Within MACE-MPA-0 (machine-learned potential), hexagonal Ti3Ir2Zn3 in #189 is found to have a lowest optical phonon at the zone centre (negative if imaginary) of 67.10 cm⁻¹.
Within MACE-MPA-0 (machine-learned potential), ZrMn2P2 in I4/mmm (remark: doubtful: it relaxed to a cell whose proportions differ from the given one's by over 8%) is found to have a lowest optical phonon at the zone centre (negative if imaginary) of 102.7 cm⁻¹.
Within MACE-MPA-0 (machine-learned potential), rhombohedral IrRhNi2Al4 in #166 is found to have a lowest optical phonon at the zone centre (negative if imaginary) of 85.43 cm⁻¹.
tetragonal Y4HfN5 in #87 was studied in DFT-PBEsol, where its lowest optical phonon at the zone centre (negative if imaginary) equals 62.55 cm⁻¹.